DFT results

rock-salt InN [Fm-3m], neutral N vacancy, 32-atom cell by PBE+D4 => electronic density of states near the Fermi level (within about 0.4 eV) 0.085 states/eV per atom